GaMnCuS$_{3}$ (space group P1), parallel spin configuration by WC → volume 19 Å³ per atom